First-principles data

r2SCAN gives KLiCrO$_4$ in P6$_3$, no. 173 a net magnetization of 0.0 μB per atom.
G0W0 with the Bethe-Salpeter equation (from r2SCAN) gives monoclinic Rb$_2$MoO$_4$ (remark: estimated for the indirect exciton, with the direct one at 4.70 eV) a theoretical optical gap E$_{opt}$ from G_0W_0 plus the Bethe-Salpeter equation of 4.54 eV.
r2SCAN+D4 predicts that GeH$_4$ in Immm, no. 71 has a mean atomic volume of 10 Å³/atom.
HSE06 gives LiSiB in F-43m a ΔE$_f$ of 0.2 eV per atom.